Simulation summary

## am-InGaZnO4, O atom (bonded to 2 In, 1 Ga and 1 Zn at 1.89 to 2.37 Å), defect-free, quenched sample 7
r²SCAN with semicore states results
remark: such values missed their lab check; a learned potential made the glass
quadrupole coupling C_Q of ¹⁷O: -2.62 MHz

## Si, point defect Ag_Si, charge -2, spin 1/2, about C1 symmetry, nucleus: Si with 4 Si at 2.36 to 2.37 Å, 5.84 Å from the atom with the most spin
DD-PBE0 on HSE06 geometries results
net spin on the atom (in its Voronoi cell): 0.040 electrons